1. surface reaction CHCCHCHO_ads → CHCHCCH_ads + O_ads on single-crystal Rh(100): rev-vdW-DF2 (remark: not checked against measurements) surface reaction energy ΔE, each adsorbate in its own cell -0.06 eV
2. CH₃CHCH₃(ads) → CH₃CCH₃(ads) + H(ads) on Al-terminated Ni₂Al₃(101̄1): rev-vdW-DF2 (remark: not checked against measurements) surface reaction energy ΔE, each adsorbate in its own cell 0.13 eV
3. RuAl(110) with 4.0 Cl per nm² on its terrace, etch step *RuCl3 + *Cl → RuCl4(g) (the Ru is an adatom, and takes Cl from the terrace), 1.00 nm² cell: RPBE//r²SCAN+rVV10 (remark: not checked against measurements; a structure isn't fully relaxed; its electronic state is in doubt; r2SCAN+rVV10's magnetism here may be an artefact; the open-shell product is less sure) ΔE_rxn including desorption of the products 3.29 eV, E_des of the gaseous product 3.73 eV
4. elementary step HCOOH* → COOH* + H* on C₆H₆-covered Mo(321) with 1.2 preadsorbed C₆H₆ per nm², surface cell area 1.67 nm²: RPBE//rev-vdW-DF2 (remark: not checked against measurements) surface reaction energy ΔE, each adsorbate in its own cell -0.46 eV